Simulation summary

We ran r2SCAN on Na₂Mg₅Al₁₈O₃₂F₂ in R-3m and found that its net magnetization is 0.00 μB/atom.